r²SCAN run on Ca5Ir3O12 in P-62m, hexagonal finished: lead of the lowest order, collinear or not, over parallel spins = 9 meV per magnetic atom